Calculated properties

aqueous [Zr(C$_2$H$_3$O$_2$)(OH)(H$_2$O)$_5$]²⁺ ion, dodecahedral, singlet, ligand bound by 2 carboxyl O; ligand, in any protonation state: acetate
functional: B3LYP-D4/C-PCM with 12 explicit outer waters
average bond distance between Zr and the carboxyl O of the ligand: 2.311 angstrom
mean Zr–O(hydroxo) distance: 2.040 angstrom
mean Zr–O(aqua) distance: 2.250 angstrom
H-bond count with outer waters (solute as donor): 10
number of H-bonds accepted from outer-shell waters: 4